Simulation summary

Q: What does MACE-MPA-0 (machine-learned potential) give for tetragonal CrIrPd6 (P4/mmm, no. 123)?
A: The atomic volume is 15.1 Å³/atom.